Calculated properties

| Compound | Space group | System | Functional | Remark | Result | expt. |
|---|---|---|---|---|---|---|
| pristine (110) facet of W | - | ordered monolayer of the thiol C11H22S (R-SH → RS* + ½ H2, R = undec-10-enyl), 3.54 molecules per nm², 1 per cell | optB88-vdW on rev-vdW-DF2 geometries | this kind of calculation missed its lab check; such changes were mostly too negative; noisy by about 0.05 eV | ΔΦ -1.53 eV | - |
| α-quartz SiO2(0001) with a surface concentration of geminal silanols of 9.7 × 10¹⁴ cm⁻² | - | ordered monolayer of the aminosilane C16H21NSi (O-H* + R-SiMe2(NMe2) → O-SiMe2R* + HNMe2, R = biphenyl-4-yl), 2.44 molecules per nm², 2 per cell | rev-vdW-DF2 | this kind of calculation missed its lab check; such tilts were far too large; includes a rearrangement of the surface | mean chain tilt from the substrate normal 55 deg | - |
| reaction Ni(Me-amd)* → Ni(CH3NC(CH3)NCH2)* + H* on Ni-terminated δ-Ni2Si(100) (axes b < a < c) | - | Me-amd: N,N'-dimethylacetamidinate | optB88-vdW//rev-vdW-DF2 | the same calculation in rev-vdW-DF2 missed its lab check; the barrier may be too low, as DFT didn't follow the whole path | reaction barrier measured from the adsorbed reactant 0.90 eV | - |
| bare TiN(100) | - | reaction MoCl5 → MoCl4* + Cl* at a full inhibitor layer of methanethiol (bound by MeSH → CH3S* + ½ H2; 6.2 per nm²), less one molecule per cell,, 1.78 nm² cell, gas at 10 Pa | transition-state theory on rev-vdW-DF2//r²SCAN+rVV10 | not checked against measurements; from a constrained structure, not a true saddle; its electronic state is in doubt; the adsorbed precursor is ionized, so this holds only at about one per cell; the rate leaves out the wait in a deeper state, so may be far too fast; the top may be a constrained point on the way into the layer; with estimated vibrations | E_a(from adsorbed state, 400 °C) in the Arrhenius rate law 0.21 eV; log10(k/s⁻¹) from the adsorbed state at 400 °C 10.6; log₁₀ of the forward reaction rate per surface site (s⁻¹) at 400 °C, back reaction ignored 4.1 | - |
| diamond cubic Si | Fd-3m | Cu on Si's site, net spin 0 μB at charge -1 and 1 μB at charge -2 | HSE06 | the spin is unsure | (-/2-) defect level above the top of the valence band 0.96 eV; (-/2-) defect level below the bottom of the conduction band 0.18 eV | Si (Fd-3m): defect level below the conduction band = 0.167 eV (for Cu, substitutional, double acceptor, -/2- transition, thermal activation energy, DLTS), defect level below the conduction band = 0.16 eV (for Cu, double acceptor, substitutional) |
| zinc-blende Si0.5Ge0.5 | - | defect pair of substitutional boron on the silicon site and a vacant silicon site (B_Si–Va_Si), an ordered alloy, charge 0, spin 1/2, about Cs symmetry, nucleus: Si with 4 Ge at 2.40 to 2.41 Å, 2.41 Å from the atom with the most spin, mean of 2 alike | PBEsol on HSE06 geometries | the isotropic part lacks core polarization | isotropic HFCC of ²⁹Si -10.5 MHz; ²⁹Si anisotropic hyperfine parameter b (with A∥ = a + 2b) -3.86 MHz | - |
| bare Cu(111) versus methylated amorphous SiO2 (SiOCH model) with 2.8 Si-CH3 per nm² and 1.4 OH per nm² | - | initial uptake of RuO4 after the inhibitor 2,2,6,6-tetramethyl-3,5-heptanedione (enol) (100 Pa; a full layer wherever it stays), precursor at 10 Pa | transition-state theory on r²SCAN+rVV10 (no better than guessing on published processes) | this method missed its lab check on sticking probabilities; first steps on ideal surfaces, not a film's selectivity; one patch of a glass that a learned potential made; the slab may have a lower form; this approach missed its lab check on selectivity; uptake on Cu(111) may be too high; uptake on SiOCH may be too low | log10 of the uptake selectivity for Cu(111) over SiOCH (ratio of rates) at 150 °C 13.2; log10 of the uptake selectivity for Cu(111) over SiOCH (ratio of rates) at 250 °C 11.5; log10 of the uptake selectivity for Cu(111) over SiOCH (ratio of rates) at 350 °C 10.2 | - |
| ordered Hf0.5Zr0.5O2 | Pc | defect pair of a vacant oxygen site and an interstitial hydrogen atom (Va_O–H_i), polar orthorhombic phase, Hf and Zr in alternate (001) planes, charge +1, at a 3-fold site of O, C1 symmetry | PBEsol at r²SCAN's lattice | the H fills the vacancy; the structure may be metastable in r2SCAN | shortest H–Hf bond length at the defect 2.116 Å | - |
| amorphous ternary oxide containing gallium and zinc in a mole ratio of 1 to 2 | - | Ga atom (bonded to 4 O; 2.28 Å from the defect) at interstitial H (charge -1; as a hydroxyl; nearest metals Ga at 2.3 Å, Ga at 2.5 Å, Ga at 2.6 Å, Zn at 3.1 Å and Zn at 3.1 Å) | r2SCAN | such values missed their lab check; a learned potential made the glass; metals trap two of the electrons, and in HSE06 such forms are almost never as stable as charge +1 | nuclear quadrupole coupling constant C_Q of ⁷¹Ga -13.8 MHz; EFG asymmetry parameter η 0.56 | - |
| elementary step CH2CH* + * → CH2* + CH* on Si-terminated CoSi2(111) | - | - | RPBE//rev-vdW-DF2 | - | reaction barrier measured from the adsorbed reactant 1.73 eV | - |
| reaction [Ni(H2O)6]²⁺ + CH4N2O ⇌ [Ni(CH4N2O)(H2O)5]²⁺ + H2O in aqueous solution | - | ligand, in any protonation state: urea | PBE0-D3(BJ)/SMD//B3LYP-D4 with 12 explicit outer waters | the same calculation in ωB97M-V/SMD missed its lab check; the method's mean absolute error on like measurements is 2.2 log units; a structure keeps a stray imaginary mode | log10 of the complex formation constant at 25 °C 1.4 | - |
| amorphous indium gallium zinc oxide with an atomic ratio of In:Ga:Zn = 1:1:4 | - | Zn atom (bonded to 4 O; 3.51 Å from the defect) at interstitial H (charge -1; as H on metal; nearest metals Zn at 1.7 Å, Zn at 1.7 Å, In at 2.8 Å, Ga at 3.0 Å and Zn at 3.4 Å) | HSE06 on r²SCAN geometries | such values missed their lab check; a learned potential made the glass; usually not the lowest form at this charge | ⁶⁷Zn quadrupole coupling constant (C_Q) 20.7 MHz | - |